| crystal | system | functional | remark | ¹⁷O Fermi contact term [MHz] | axial component of the ¹⁷O hyperfine tensor, (A∥ − A_iso)/2 [MHz] |
|---|---|---|---|---|---|
| ferroelectric orthorhombic HfO2 | Ta atom occupying a Hf lattice site next to a Zr atom occupying a Hf lattice site, charge -1, spin 1, about C1 symmetry, nucleus: O with 1 Hf at 2.01 Å, 1 Zr at 2.08 Å and 1 Ta at 2.16 Å, 2.16 Å from the atom with the most spin | r²SCAN on HSE06 geometries | the electron may be partly the host's own; in a test radical the isotropic part was over 25% off the all-electron value | -2.16 | 1.11 |